When the (100) surface of In2SnTeO8 in Cmmm (10.0 Å film) is calculated with DFT-PBEsol, the E_vac − E_F is 7.2 eV. When the (100) surface of UO3 in P212121 (7.8 Å film) is calculated with DFT-HSE06, the surface energy σ is 0.5 J/m². We ran PET-MAD-S 1.6 (machine-learned potential) on a neutral hafnium-on-rhodium antisite (Hf_Rh) (14-fold site) in HfRh3Ge2 in P63/mmc (36-atom supercell, elemental reference states) and found that its energy of formation is 0.2 eV. When HfZrTiTe6 in Cm is calculated with HSE06+D3(BJ), the computed band gap is 0.0 eV. When MgBeZn2Te4 in P3m1 is calculated with DFT-r2SCAN, the electron band mass is 0.17 mₑ. When a neutral vacant nickel site (Va_Ni) in Zr2Ni2Sn in P42/mnm (40-atom supercell) is calculated with DFT-r2SCAN, the mean outward relaxation of the nearest neighbours around the defect is 0.001 angstrom and the largest atomic shift in the host crystal is 0.136 angstrom. When a neutral vacant hafnium site (Va_Hf) in Hf2NbTe2 in I4/mmm (25-atom supercell) is calculated with r2SCAN+D3(BJ), the mean outward relaxation of the nearest neighbours around the defect is -0.037 angstrom and the largest atomic shift in the host crystal is 0.107 angstrom. When bromine at the sulfur position (Br_S) (site 3 of 4) in TiSn3S8 in P-3m1 (1 out of 24) is calculated with DSH, the computed max. energy gap near E_F is 1.187 eV and the computed energy gap between occupied and unoccupied states is 0.000 eV.